DFT results

| compound | system | method | remark | ¹⁷⁷Hf isotropic hyperfine parameter a_iso [MHz] | axial hyperfine constant b of hafnium-177 with A∥ = a + 2b [MHz] |
|---|---|---|---|---|---|
| m-hafnium oxide | oxygen vacancy (V_{O}), charge -1, spin 1/2, on the O site with 4 Hf at a mean 2.20 Å, about C1 symmetry, nucleus: Hf with 6 O at 2.09 to 2.21 Å, 3.26 Å from the atom with the most spin | DD-PBE0 on HSE06 geometries | hardly checked against measurements for such a metal; the orbital term is left out, and may be large; the isotropic part lacks core polarization | -16.5 | 7.49 |